In experiments on TiS2 (C6 (CdI2 type), P-3m1), the electron mass is 1.5 m_e (9e+20 carriers per cm³, 298 K, n-type, slightly Ti-rich). In experiments on TiS2 (C6, P-3m1), the electron mass is 1.5 m_e (single crystal, 9e+20 carriers per cm³, 298 K, n-type, Ti-rich).
Q: What does DFT-r2SCAN give for tetragonal TiS2 (I4/m, tetragonal)?
A: The in-plane (ab) electron effective mass is 4.7 m_e and the conduction-band effective mass along c is 0.30 m_e.

Task: estimate the r2SCAN+rVV10 result for orthorhombic SiCl3F (Pnma, orthorhombic).
Answer: m_e*[010] 0.55 m_e, conduction-band effective mass along c 0.61 m_e and conduction-band effective mass along a 0.72 m_e

Q: What does r2SCAN+rVV10 give for monoclinic YScBr3 (C2/m, monoclinic)?
A: The m_e*[010] is 1.1 m_e, the conduction-band effective mass at 4° from the normal to the (001) plane is 3.3 m_e and the effective electron mass at 4° to the a direction is 4.5 m_e.

Q: What does r2SCAN+rVV10 give for NaBaAsS3 (P21/c)?
A: The m_e* (7° from a*) is 0.32 m_e, the m_e*[010] is 0.91 m_e and the electron mass 7° off the c-axis is 1.8 m_e.

Q: What does r2SCAN+U+rVV10 give for monoclinic CrBr2Cl (C2/m, monoclinic)?
A: The conduction-band effective mass at 3° from the normal to the (001) plane is 2.3 m_e, the m_e*[010] is 5.7 m_e and the effective electron mass at 3° to the a direction is 7.7 m_e.

Q: What does DFT-r2SCAN give for monoclinic Na2SrMg(PO4)2 (C2/c, monoclinic)?
A: The conduction-band effective mass at 12° from the normal to the (001) plane is 0.46 m_e and the effective electron mass m*_e (⊥ to that direction) is 0.49 m_e.

Q: What does DFT-r2SCAN give for tetragonal LiCeOS (P4/nmm, tetragonal)?
A: The in-plane (ab) electron effective mass is 2.1 m_e.

Q: What does r2SCAN+rVV10 give for tetragonal InGa2I3 (I4/mmm, tetragonal)?
A: The in-plane (ab) electron effective mass is 0.32 m_e and the conduction-band effective mass along c is 0.33 m_e.

Task: estimate the r2SCAN+rVV10 result for monoclinic SrAsS3 (P2_1/c, monoclinic).
Answer: m_e* (23° from a*) 0.80 m_e, m_e*[010] 3.4 m_e and electron m* at 3° relative to [10−1] 8.4 m_e

Q: What does r2SCAN+U+rVV10 give for monoclinic Tl2Fe(CO3)2 (C2/m, monoclinic)?
A: The conduction-band effective mass along a is 0.57 m_e, the m_e*[010] is 0.59 m_e and the out-of-plane (⊥ ab) electron effective mass m* is 7.8 m_e.

Q: What does r2SCAN+rVV10 give for HfSnS3 (Pnma)?
A: The m_e*[010] is 0.25 m_e, the conduction-band effective mass along c is 5.0 m_e and the conduction-band effective mass along a is 9.1 m_e.

Q: What does r2SCAN+rVV10 give for monoclinic GaTe (C2/m, monoclinic)?
A: The m_e*[010] is 0.20 m_e, the electron m* at 9° relative to [101] is 0.40 m_e and the electron m* at 14° relative to [10−1] is 1.3 m_e.